DFT results

* triclinic V3RbCs2F12 (P-1): r2SCAN+U avg. Bader charge (Cs) 0.95 e, avg. Bader charge (Rb) 0.91 e, avg. Bader charge (V) 2.12 e, avg. Bader charge (F) -0.76 e
* monoclinic C5H12BaCl2O11P2 (C2/m): r2SCAN+rVV10 avg. Bader charge (Ba) 1.73 e, avg. Bader charge (H) 0.35 e, avg. Bader charge (C) 0.47 e, avg. Bader charge (P) 3.63 e, avg. Bader charge (O) -1.37 e, avg. Bader charge (Cl) -0.21 e